First-principles data

According to r2SCAN with HSE06 band edges, antisite Sn on the Zn sublattice (Sn_Zn) in LiNbO3-type SnZnO3 (in the growth limit that most favours this defect) (remark: further charges may be stable) has a formation energy with Fermi level at valence band top (charge 0) of 0.79 eV.

At the r2SCAN + spin-orbit coupling level, Fe2Sc2B2C [#12] shows an orbital moments (spins along b, Fe) of 0.009 μB and an orbital moments (spins along [1 0 −0.40], Fe) of 0.007 μB.